DFT results

Crystal	Symmetry	Method	Remark	Enthalpy of mixing ΔH_mix from the C2/c end members CaCoSi2O6 and CaZnSi2O6 [meV atom⁻¹]
monoclinic Ca2 Co1 O12 Si4 Zn1	C2	HSEsol	doubtful: it includes the strain energy of another functional's geometry	2.910